DFT results

Calculations on the (11-20) surface of HgBiAs (R3m) (10.0 Å film) with HSE06 (remark: doubtful: this k-mesh is coarse for a metal) yield an EA of 3.59 eV.
With HSE12, we obtain for the (001) surface of SrCoGe2O6 (C2/c) (10.5 Å film) an EA of 2.32 eV.
Calculations on the (110) CsClF surface (I4/mmm, no. 139) (12.0 Å thick layer) with HSE06 yield an EA of 2.21 eV.
Calculations on the (10-10) surface of CdZn2S2Se (P63mc) (10.3 Å film) with vdW-DF3-opt2 yield an EA of 4.46 eV.